Simulation summary

| Compound | System | Functional | Remark | Result |
|---|---|---|---|---|
| β-silicon nitride | Ar<sub>i</sub> center, in the most stable geometry along its diffusion pathway | DFT-HSE06 | not checked against measurements | algebraically smallest eigenvalue of P<sub>ij</sub>, the elastic dipole tensor, in the 0 charge state (positive if the crystal expands) -0.6 eV; intermediate eigenvalue of the elastic dipole tensor in charge state 0 (positive for lattice expansion) 12.1 eV; largest principal value of the elastic dipole tensor in charge state 0 (positive for lattice expansion) 12.1 eV |
| 3C-silicon carbide | Zn<sub>Si</sub> center, ground-state structure at each charge state q | DFT-r2SCAN | not checked against measurements | algebraically smallest eigenvalue of P<sub>ij</sub>, the elastic dipole tensor, in the -1 charge state with E<sub>F</sub> at the valence-band edge (positive if the crystal expands) 2.6 eV; P<sub>2</sub> (principal elastic dipole components ordered P<sub>1</sub> ≤ P<sub>2</sub> ≤ P<sub>3</sub>, positive = expansive), q = -1, E<sub>F</sub> = E<sub>VBM</sub> 9.5 eV; largest principal value of the elastic dipole tensor in charge state -1 with the Fermi level at the VBM (positive for lattice expansion) 9.5 eV |